Simulation summary

| crystal | space group | system | theory | theoretical energy band gap [eV] |
|---|---|---|---|---|
| V₂W | P6₃/mmc | (101̄0) slab, d_slab = 4.2 Å | HSE06 hybrid DFT | 0.00 |